Calculated properties

amorphous oxide with a metal composition of In:Ga:Zn = 4:1:1, In atom (neighbours O at 2.11, 2.13, 2.15, 2.15 and 2.19 Å; H at 1.95 Å; nearest metal In at 2.98 Å; 1.95 Å from the defect) at an O vacancy holding two H (charge +2; as one H on metal and a hydroxyl; the missing O was bonded to 4 In; nearest metals In at 2.1 Å, In at 2.3 Å, In at 2.5 Å, In at 2.6 Å and Ga at 3.3 Å) by HSE06 on r2SCAN geometries (remark: such values missed their lab check, which had only other elements; a learned potential made the glass; the sign means little, as η is near 1) => quadrupole coupling C_Q of ¹¹⁵In 110 MHz, field-gradient asymmetry η 0.97